Calculated properties

Q: What does r²SCAN give for a Ga atom occupying a Zn lattice site (4-fold site) in triclinic ZnCrSF₅ in P1, triclinic (1 in 4)?
A: The largest atomic spin magnetic moment is 2.546 μ_B.

Task: estimate the HSE result for trigonal Bi₂ZrHf₃P₂ in P3m1, trigonal.
Answer: DOS within ~0.4 eV of EF 0.233 states/eV per atom

Task: estimate the GGA-PBEsol result for Sn substituting for Ga in PdGaAl in I4mm (1 in 9).
Answer: substitutional energy 0.89 eV

Task: estimate the GGA-PBEsol result for orthorhombic GaIn₂Mg₃ in Cmmm, orthorhombic.
Answer: K0 46 GPa

Task: estimate the r²SCAN result for neutral Ge on the Sn site (next to 1 Ge and 3 Sn) in monoclinic Sn₃GeSi₂ in Cm, monoclinic (36-atom cell, from the pure elements).
Answer: formation energy -0.02 eV

Q: What does r²SCAN give for the (10-10) surface plane of trigonal GaIn₂La₃ in P-3m1, trigonal (4.7 Å film)?
A: The calculated bandgap is 0.00 eV.

Q: What does r²SCAN give for neutral Li in an interstitial position in trigonal MnBaS₂O₈ in P321, trigonal (36-atom cell)?
A: The total spin moment ms of the cell is 14.07 μ_B and the largest atomic spin magnetic moment is 4.188 μ_B.

Q: What does PET-OMat-S (machine-learned potential) give for orthorhombic Ni₅Pt₆Mo in Immm, orthorhombic?
A: The average volume per atom is 13.6 A^3/atom.

Task: estimate the r²SCAN result for the (10-11) surface of Ti2Au2C in R-3m (7.9 Å film).
Answer: work function φ 3.72 eV

Task: estimate the LDA result for the (001) surface plane of orthorhombic CoCr in Pmma, orthorhombic (17.2 Å film).
Answer: work function φ 4.66 eV

Q: What does r²SCAN give for monoclinic Hf₂AgCu₃P₄ in Cm, monoclinic?
A: The average volume per atom is 16.0 A^3/atom.

Q: What does r²SCAN give for a sheet of Ge2Te3 in R-3m (2 layers)?
A: The work function φ is 4.96 eV.